First-principles data

mBJ run on Na2O in Fm-3m finished: theoretical mBJ band gap indirectness (E_dir − Eg) = 0.00 eV
mBJ run on indium aluminum nitride InAl2N3 in Cmc21 finished: theoretical mBJ band gap indirectness (E_dir − Eg) = 0.02 eV
mBJ run on chalcopyrite CdSiAs2 finished: theoretical mBJ band gap indirectness (E_dir − Eg) = 0.00 eV
mBJ run on Ba2 O1 Te1 in P4/nmm finished: theoretical mBJ band gap indirectness (E_dir − Eg) = 0.00 eV
mBJ run on wolframite InTaO4 in P2/c finished: theoretical mBJ band gap indirectness (E_dir − Eg) = 0.18 eV